First-principles data

* LaSBr (P21/c): DFT-r2SCAN high-frequency dielectric constant 4.88
* Ge2SiO6 (P-31m, No. 162): DFT-r2SCAN high-frequency dielectric constant 3.88, wavenumber of the softest optical phonon 147 cm⁻¹, frequency of the highest optical mode at the Γ point (LO–TO splitting included) 840 cm⁻¹, negative-permittivity bandwidth in the 770–1250 cm⁻¹ range 64 cm⁻¹
* 3R-molybdenum diselenide: DFT-r2SCAN high-frequency dielectric constant 13.00; vs measured: MoSe2 (2H, P63/mmc): electronic permittivity 17.1 (in the basal plane, infrared reflectivity)
* LaAgO2 (R-3m, No. 166): DFT-r2SCAN high-frequency dielectric constant 4.48, lowest optical phonon frequency at Γ 84 cm⁻¹, frequency of the highest optical mode at the Γ point (LO–TO splitting included) 614 cm⁻¹